Simulation summary

| crystal | space group | method | remark | result |
|---|---|---|---|---|
| CoFe<sub>3</sub>Si<sub>8</sub> | #12 | r2SCAN | - | shear modulus 93 GPa; Young's modulus 239 GPa |
| trigonal SnS<sub>2</sub>(0001)/SiO<sub>2</sub>(101) (P4<sub>1</sub>2<sub>1</sub>2) stack | - | r2SCAN+rVV10 | - | shortest distance across 2.01 Å; interface dipole -1.99 eV |
| Fm-3m CaF2(110) on P21/m PbTi3O7(100), fit 3 | - | r2SCAN+rVV10 | - | work of separation 1.01 J/m²; shortest distance across 2.06 Å; interface dipole -0.630 eV |
| tetragonal MgF<sub>2</sub>(100)/orthorhombic LaGaO<sub>3</sub>(100) stack | - | r2SCAN+rVV10 | - | work of separation 1.65 J/m²; shortest distance across 1.95 Å; interface dipole 1.34 eV |
| D03 W<sub>3</sub>Ta (111) surface | - | r2SCAN | - | surface energy 3.8 J/m2 |
| tetragonal In(101)/orthorhombic CoAsS(010) stack | - | r2SCAN+rVV10 | this method failed a lab check: work of separation | work of separation 0.915 J/m² |
| GaSb–Al<sub>0.1875</sub>In<sub>0.8125</sub>As heterointerface on In<sub>0.125</sub>Al<sub>0.875</sub>Sb(001) | - | HSE06 with spin–orbit coupling | - | electron barrier from the first layer into the second -0.567 eV; hole barrier from the first layer into the second 0.554 eV; computed first layer's gap 0.369 eV; computed second layer's gap 0.356 eV |
| Al<sub>0.9375</sub>In<sub>0.0625</sub>As–In<sub>0.0625</sub>Ga<sub>0.9375</sub>As<sub>0.125</sub>Sb<sub>0.875</sub> heterointerface on InP(001) | - | HSE06 with spin–orbit coupling | - | electron barrier from the first layer into the second 0.0981 eV; hole barrier from the first layer into the second -1.18 eV; computed first layer's gap 1.66 eV; computed second layer's gap 0.573 eV |